Simulation summary

WNiB₂ (Pnma, No. 62) | DFT-r2SCAN | magnetic moment: 0.0 μB/atom
Tb5Sb4Te (Immm) | DFT-r2SCAN (remark: 4f moments left out) | magnetic moment: 0.0 μB/atom
Cu₂HgO₄ (I4₁/a, No. 88) | r2SCAN+U | magnetic moment: 0.0 μB/atom
HgV2O6 (Pbcn) | DFT-r2SCAN | magnetic moment: 0.0 μB/atom